Simulation summary

GeO3Ti (Amm2, no. 38) by DFT (PBEsol) => lowest optical phonon at the zone centre (negative if imaginary) -175.3 cm⁻¹, mean electronic relative permittivity 6.840, long-wavelength refractive index (mean over directions) 2.615
BaEuAg2Cu2Ge4 (C222), +1% uniaxial strain along [001] by r2SCAN meta-GGA => net magnetic moment 0.68 μB/atom
BaGe2O6Zn (R-3, no. 148), at the lattice parameters of SrZnGe2O6 by r2SCAN meta-GGA => hole mass (harmonic mean over directions) 1.878 m_e, shear modulus (Hill average) 56.09 GPa, Young's modulus (Hill average) 149.7 GPa, elastic constant C11 289.9 GPa, elastic constant C12 109.3 GPa
Co4MoNi2W (Cmmm, no. 65), biaxially strained by -2.4% in the (010) plane by HSE12+SOC => density of states within about 0.2 eV of the Fermi level 0.426 states/eV per atom
Al6MgSc (P4/mmm, no. 123), biaxially strained by +0.5% in the (001) plane by HSE06 hybrid DFT => calculated band gap 0.00 eV
O8PbRb2Se2 (R-3m, no. 166) by HSE06 hybrid DFT => lattice constant a 5.842 Å, lattice constant c 22.10 Å, density 5.065 g/cm³, mean distance to the nearest neighbour 1.890 Å
LaCu3O4 (Pm-3n) by r2SCAN meta-GGA => volume 11.8 Å³/atom
SrAuO2 (P4/mmm) by r2SCAN meta-GGA => elastic constant C33 135.1 GPa, elastic constant C44 25.30 GPa, Poisson's ratio (Hill average) 0.313, longitudinal speed of sound in a polycrystal 4.499 km/s, transverse speed of sound in a polycrystal 2.349 km/s, elastic Debye temperature 316.1 K
C4HfSi3 (P-43m, no. 215), Imm2-ordered, unlike-pair fraction 50% by GFN1-xTB (tight binding) => volume 12.4 Å³/atom
AgLiWO4 (C2), I-4 order by HSE06 hybrid DFT => calculated band gap 4.24 eV
AlHfS2 (R-3m, no. 166) by MACE-MPA-0 (machine-learned potential) => volume 20.4 Å³/atom
CsRb3P2Br10 (Pmm2) by HSE06 hybrid DFT => calculated band gap 3.22 eV
NpTe2 (P4/nmm, no. 129) by HSE06 hybrid DFT => density of states within about 0.2 eV of the Fermi level 0.182 states/eV per atom, spin polarisation near the Fermi level 22.96 %, largest spin moment on one atom 3.848 μB
ZrCoZn5 (P4/mmm), -2.4% biaxial strain in the (001) plane by SCAN+rVV10 => density of states within about 0.2 eV of the Fermi level 0.671 states/eV per atom
Ti3TaTl2C2 (P3m1) by r²SCAN+SOC => density of states within about 0.2 eV of the Fermi level 0.342 states/eV per atom
Lu2SSe2 (Immm) by DFT (PBEsol) => volume 25.0 Å³/atom
Cl3Ti, 2D slab, +4% uniaxial strain along the shortest lattice vector by DFT (PBEsol) => density of states within about 0.2 eV of the Fermi level 0.663 states/eV per atom, spin polarisation near the Fermi level 99.17 %, largest spin moment on one atom 0.823 μB, energy relative to the unstrained cell 2.577 meV/atom, uniaxial stress, positive in tension 1.029 N/m
Br2HfSe (R3m, no. 160) by DFT (PBEsol) (remark: doubtful: it relaxed to a cell whose proportions differ from the given one's by over 8%; without LO-TO splitting) => highest zone-center phonon frequency 299 cm-1
Mg3Pt3Zn2 (Immm, no. 71) by DFT-LDA => density of states within about 0.2 eV of the Fermi level 0.245 states/eV per atom
Co5Ta (C2/m, no. 12) by r²SCAN+rVV10 => net magnetic moment 1.11 μB/atom
AlBGaP3 (Cm, no. 8), at the lattice parameters of GaAlBAs3 by MS0 => hole mass (harmonic mean over directions) 0.290 m_e
F6HfInNa (P312, no. 149), biaxially strained by +2% in the (10-10) plane by DFT (PBEsol) => calculated smallest direct gap 4.297 eV
Ba4Pt (Pm-3m, no. 221) by DFT (PBEsol) => bulk modulus 20 GPa
Ge2Si2TiV (F222, no. 22) by DFT-LDA => volume 13.7 Å³/atom